DFT results

| compound | symmetry | system | theory | valence band maximum below the vacuum level [eV] |
|---|---|---|---|---|
| θ-Al2O3 | C2/m | (001) surface, 11.0 Å film | GGA-PBE | 6.56 |
| Sc2Se2Te | - | sheet | GGA-PBEsol | 5.61 |